Computed values

InK2Se4Tl (I-4) | r²SCAN+rVV10 | closest In–Se contact distance: 2.58 Å | closest Tl–Se contact distance: 2.66 Å | closest K–Se contact distance: 3.24 Å
B4Rh4Tm (P42/nmc) | DFT-r2SCAN | nearest-neighbour spacing d(B–B): 1.80 Å | closest Rh–B contact distance: 2.19 Å | closest Tm–Rh contact distance: 2.92 Å
H9Li2Re (Cm) | DFT-r2SCAN | closest Re–H contact distance: 1.65 Å | closest Li–H contact distance: 1.98 Å
CsNbO6Pu (Imma) | DFT-r2SCAN | closest Nb–O contact distance: 1.95 Å | closest Pu–O contact distance: 2.03 Å | closest Cs–O contact distance: 3.31 Å
AuCu4La2Si3 (P-4m2) | DFT-r2SCAN | closest Cu–Si contact distance: 2.36 Å | closest Cu–Au contact distance: 2.51 Å | closest La–Cu contact distance: 3.19 Å
Ir3Sb4Sr2 (Fmmm) | DFT-r2SCAN | closest Ir–Sb contact distance: 2.63 Å | closest Sr–Sb contact distance: 3.44 Å
Au4GaLa2Zn3 (P-4m2) | DFT-r2SCAN | closest Au–Zn contact distance: 2.51 Å | closest Au–Ga contact distance: 2.60 Å | closest La–Zn contact distance: 3.38 Å
Ag2Cs3F9Hg (P-3m1) | DFT-r2SCAN | closest Ag–F contact distance: 2.21 Å | closest Hg–F contact distance: 2.28 Å | closest Cs–F contact distance: 3.15 Å
6H-Ba3Cr2O9W (P63/mmc) | r²SCAN+U | closest W–O contact distance: 1.93 Å | closest Cr–O contact distance: 1.95 Å | closest Ba–O contact distance: 2.76 Å
Rb2LiNbCl6 (C2/m) | r²SCAN+rVV10 | closest Li–Cl contact distance: 2.47 Å | closest Nb–Cl contact distance: 2.48 Å | closest Rb–Cl contact distance: 3.39 Å
MnNiPdAl (F-43m) | DFT-r2SCAN | closest Mn–Pd contact distance: 2.59 Å | closest Ni–Al contact distance: 2.59 Å
Ac3BiRb4S8 (R-3m) | r²SCAN+rVV10 | closest Bi–S contact distance: 2.90 Å | closest Ac–S contact distance: 2.98 Å | closest Rb–S contact distance: 3.35 Å